formula  symmetry  case  method  remark  result
Ni4Ti3  R-3  pressurized to 12 GPa  r²SCAN  -  density of states within about 0.4 eV of the Fermi level 0.747 states/eV per atom
Ni3PdPtCo5  Amm2  -  HSE12s  -  density of states within about 0.2 eV of the Fermi level 0.397 states/eV per atom; spin polarisation near the Fermi level -55.33 %; largest spin moment on one atom 2.433 μB
In2ScKBr6  R3  -  GW (G0W0 from PBEsol)  -  calculated smallest direct gap 4.439 eV
In4Al2P3As3  P3m1  on the lattice of In4Ga2P3As3  PBEsol+D3(BJ)  -  calculated smallest direct gap 0.497 eV
CuBaSO6  P312  -  WC  doubtful: the smearing may have much effect on the result  net magnetic moment 0.00 μB per atom
FeGeAl  I4mm  -  r²SCAN  -  density of states within about 0.2 eV of the Fermi level 0.190 states/eV per atom; mean Fermi velocity 5.494 10⁵ m/s; spin polarisation near the Fermi level 99.99 %; shear modulus (Hill average) 89.76 GPa; Young's modulus (Hill average) 225.3 GPa; elastic constant C11 219.5 GPa
CsGeBiI6  P-31m  -  r²SCAN  -  mean electron effective mass 0.94 electron masses
Ti2WCo3AlGe2  Pm  -  PET-OMat-S (machine-learned potential)  -  formation energy -0.32 eV per atom
YbFCl  P4/nmm  pressurized to 3 GPa  SCAN  4f levels left out  hole mass (harmonic mean over directions) 1.196 m_e; median energy of the optical transitions 11.44 eV
Zr2HfSe6  P-31c  -  optB86b-vdW  doubtful: it includes the strain energy of another functional's geometry  energy relative to the P-31m order with 67% unlike pairs 0.002 meV/atom
NiSbO4  I41md  -  PBEsol+DMFT  -  largest lasting moment of a d shell in the paramagnet 0.822 μB; largest instantaneous moment of a d shell 1.418 μB; mass enhancement of the quasiparticles 3.154
Ag3In2  P-3m1  -  GGA-PBEsol  -  formation energy -0.02 eV per atom
Mo5SSe4Te5  P3m1  -  HSE  doubtful: the average over energy may be far from the value at the Fermi level itself, and can even change the other way  density of states within about 0.4 eV of the Fermi level 0.351 states/eV per atom
Ta2Si3  C2/m  -  RPA@r²SCAN  -  formation energy -0.26 eV per atom
Cr2NiAu  P4/mmm  +2.4% uniaxial strain along [110]  GGA-PBEsol  -  mean transverse strain -0.477 %
CdSO4  C2/c  -  HSE  -  calculated smallest direct gap 5.360 eV; median energy of the optical transitions 12.72 eV
Sr2TeSe2  I4/mmm  -  HSE  -  onset of strong absorption (10 per μm) 2.541 eV; reflectance at 589 nm 24.94 %; refractive index at 589 nm 2.995; extinction coefficient at 589 nm 0.030; refractive index at 193 nm 1.902; extinction coefficient at 193 nm 1.514
ScIn2YN4  Pmm2  -  SOGGA  -  transverse speed of sound in a polycrystal 2.570 km/s; elastic Debye temperature 345.3 K
In2Ru  Fddd  -  MVS  -  density of states within about 0.2 eV of the Fermi level 0.108 states/eV per atom
CuLuO2  R-3m  -2.4% [1-100] uniaxial strain, lateral dimensions fixed  r²SCAN  -  calculated smallest direct gap 2.989 eV
PbZnY  P63/mmc  (11-20) plane strained biaxially by -1.5%  r²SCAN  -  strain normal to the (11-20) plane 1.000 %
Hf3PdCoAgAl3  P-6  -  LDA  -  density of states within about 0.2 eV of the Fermi level 0.448 states/eV per atom
Cu6NiGe  P-6m2  -  SevenNet-l3i5 (machine-learned potential)  -  elastic constant C44 39.03 GPa; Poisson's ratio (Hill average) 0.383; longitudinal speed of sound in a polycrystal 4.977 km/s; transverse speed of sound in a polycrystal 2.169 km/s; elastic Debye temperature 318.2 K
PdS6Br2  P-1  -0.5% [001] uniaxial strain  rev-vdW-DF2  doubtful  mean electron effective mass 1.08 electron masses